Task: estimate the r2SCAN result for F on O's site in amorphous InGaZnO4 of low density (5.24 g/cm³) (at an O site originally bonded to Zn at 1.99 Å, Zn at 2.00 Å, In at 2.05 Å, In at 2.16 Å) (remark: a learned potential made the glass; not checked against measurements; one site in one model; one of its charges may have a lower form; in a larger cell the conduction band may take its electrons; the ion has left its site, so it's more like an interstitial near a neutral vacancy; includes a lasting rearrangement of the glass).
Answer: transition level below conduction band (+1/-1) -0.81 eV